{"compound": "near-interfacial V_O defect with one N atom added, a-HfO2 on a-InGaZn4O7", "system": "0.9 Å deep in a-InGaZn4O7, measured from interface 2", "method": "TASK", "remark": "one site in one model; the glass itself may hold the carrier; the defect moves or rebonds away from this site; includes a wider rearrangement of the stack; the same calculation in HSE06 missed its lab check", "(+5/+4) charge transition level above the a-InGaZn4O7 VBM [eV]": 0.47}
{"compound": "near-interfacial V_O defect with one N atom added, a-Al2O3 on a-InGaZn4O7", "system": "1.9 Å deep in a-Al2O3, measured from interface 1", "method": "DFT-r2SCAN", "remark": "one site in one model; a metastable level in HSE06; the glass itself may hold the carrier; the defect moves or rebonds away from this site; includes a wider rearrangement of the stack; its depth differs with its charge; the same calculation in HSE06 missed its lab check", "(+2/+1) charge transition level above the a-InGaZn4O7 VBM [eV]": 0.67}